Computed values

Cu (Fm-3m), Si-O pair (Si on Cu's site and interstitial O), 108-site supercell, 3.28 Å apart, sharing 3 host neighbours, O beside 6 Cu by r2SCAN => shortest O-Cu distance 1.95 Å